| Crystal | Symmetry | Case | Theory | Distance from the Ca atom to its nearest neighbour, As (charge 0) [Å] | Displacement of the Ca atom from the lattice site (charge 0) [Å] | Distance from the Ca atom to its nearest neighbour, As (charge -1) [Å] | Displacement of the Ca atom from the lattice site (charge -1) [Å] |
|---|---|---|---|---|---|---|---|
| ordered In0.25Al0.75As | P-43m, no. 215 | Ca at the Al position, an ordered alloy | DFT (r2SCAN) | 2.76 | 0.34 | 2.77 | 0.04 |